Computed values

Task: estimate the HSE06 result for Hf$_2$YN$_3$ in P$\bar{3}$m1.
Answer: density of electronic states g(E) within roughly 0.2 eV on either side of the Fermi level 0.209 states/eV per atom, G$_H$ 173.0 GPa, Young's modulus (Voigt–Reuss–Hill average) 419.8 GPa, second-order elastic constant C$_{11}$ 463.9 GPa, second-order elastic constant C$_{12}$ 125.7 GPa and second-order elastic constant C$_{13}$ 140.1 GPa